{"compound": "Si", "system": "B-Se pair (B_Si–Se_Si), charge 0, spin 1/2, about Cs symmetry, nucleus: Se with 1 B at 2.38 Å and 3 Si at 2.51 to 2.54 Å, part of the defect, 2.53 Å from the atom with the most spin", "method": "DD-PBE0 on HSE06 geometries", "remark": "probably depends on the cell's size; the isotropic part lacks core polarization", "isotropic part of the ⁷⁷Se hyperfine interaction [MHz]": 1462, "⁷⁷Se dipolar hyperfine constant T (A∥ = A_iso + 2T) [MHz]": 1.84}